{"compound": "silicon-I", "system": "Au_Si-F_i, charge 0, C1 symmetry, atom: the defect's F, with 1 Si as neighbours", "method": "r²SCAN", "remark": "the ground state's spin is unsure; further local modes may be missing", "single-atom (Einstein) wavenumber (stiffest axis, with all other atoms held) [cm-1]": 675, "single-atom (Einstein) wavenumber (middle axis, with all other atoms held) [cm-1]": 116, "single-atom (Einstein) wavenumber (softest axis, with all other atoms held) [cm-1]": 99}
{"compound": "4H-silicon carbide", "system": "Si_C-O_i, 4H polytype, charge -2, Cs symmetry, atom: the defect's O, with 3 Si as neighbours", "method": "r²SCAN", "single-atom (Einstein) wavenumber (stiffest axis, with all other atoms held) [cm-1]": 699, "single-atom (Einstein) wavenumber (middle axis, with all other atoms held) [cm-1]": 601, "single-atom (Einstein) wavenumber (softest axis, with all other atoms held) [cm-1]": 480}